Calculated properties

Task: estimate the AM05 result for rock-salt ZnS (space group Fm-3m).
Answer: density of states within about 0.2 eV of the Fermi level 0.234 states/eV per atom and mean Fermi velocity 3.597 10⁵ m/s

Task: estimate the SevenNet-l3i5 (machine-learned potential) result for PtCo2CuRuAl5 (space group Cm) (-1.5% uniaxial strain along [010]).
Answer: energy relative to the unstrained cell 1.447 meV/atom and uniaxial stress, positive in tension -2.155 GPa

Task: estimate the r2SCAN result for BaSn2 (space group P6/mmm) (remark: doubtful).
Answer: mean Fermi velocity 5.514 10⁵ m/s

Task: estimate the HLE17 result for orthorhombic PtPdGe2 (space group Pmn21) (-0.75% isotropic strain within the (001) plane).
Answer: calculated band gap 0.0 eV